HSEsol predicts that the (100) surface of Sr2ScO3Cl (space group P4/nmm) (10.2 Å film) has a calculated E_gap of 3.96 eV.
GGA-PBEsol gives a Rb₂LiRhBr₆(112̄0) slab (space group P3̄m1) (7.3-Å-thick slab) a calculated E_gap of 1.57 eV.
HSE12s predicts that an YCoGa(101̄0) slab (space group P6̄2m) (17.9-Å-thick slab) has a calculated E_gap of 0.00 eV.
r²SCAN gives the (010) surface of In2BPAs2 (space group Imm2) (7.8 Å film) a calculated E_gap of 0.00 eV.
HSE12 gives a Ba₅Bi₂O₂(001) slab (space group C2/m) (15.5-Å-thick slab) a calculated E_gap of 1.34 eV.
r²SCAN gives the (101) surface of Ti3InAl2 (space group P4/mmm) (8.4 Å film) a calculated E_gap of 0.00 eV.
r²SCAN+rVV10 predicts that ZrSnO₄ (space group C2/c) has a calculated E_gap of 4.04 eV.
HSE gives Sc₄RhGa₃ (space group P4/mmm) a calculated E_gap of 0.00 eV.
HSE predicts that B2 PdAl (space group Pm3̄m) has a calculated E_gap of 0.00 eV.
HSE gives a HfZrNb₂Sn₂(100) slab (space group I4mm) (4.0-Å-thick slab) a calculated E_gap of 0.00 eV.
HSE12s gives Hf3S2Se2Te2 (space group C2) a calculated E_gap of 0.80 eV.
HSE gives a MnNi₅(100) slab (space group Cmmm) (7.0-Å-thick slab) a calculated E_gap of 0.00 eV.
r²SCAN gives Cd₂HgZnTe₄ (space group Amm2) a calculated E_gap of 0.69 eV.
PBEsol+D3(BJ) predicts that BSi2As (space group I-42d) has a calculated E_gap of 0.00 eV.
HISS+SOC predicts that a slab model of the (101̄0) surface of MgLaPd₂Ge₂ (about 8 Å thick, orientation given in the ordered crystal's axes, with platinum in place of the outermost palladium) has a calculated E_gap of 0.00 eV.
HSE gives an Ag₂HgGeS₃Te(010) slab (space group Cm) (12.0-Å-thick slab) a calculated E_gap of 1.75 eV.
HISS gives a Ba₂SrAg(112̄0) slab (space group R3m) (6.8-Å-thick slab) a calculated E_gap of 0.00 eV.
r²SCAN+D3(BJ) gives HfTi₃O₈ (space group Immm) a calculated E_gap of 2.39 eV.
HSE06+D3 predicts that a sheet of YHBrI (space group P-3m1) (3 layers) has a calculated E_gap of 4.18 eV.
HSE gives a NbW₃Mo₂(110) slab (space group Imma) (8.1-Å-thick slab) a calculated E_gap of 0.00 eV.
HISS predicts that the (11-20) surface of BaLaAu4 (space group P6/mmm) (7.1 Å film) has a calculated E_gap of 0.00 eV.
HSE gives NaAgZnCdIn₂S₆ (space group Pm) a calculated E_gap of 1.60 eV.
PBEsol+DMFT gives V₂CrRh₅ (space group Amm2) (remark: not the ground state) a calculated E_gap of 0.00 eV.
HSE06+D3 gives an ultrathin sheet of Hf₃Pt₂Se₁₀ (space group C2/m) (1-layer-thick film) a calculated E_gap of 1.42 eV.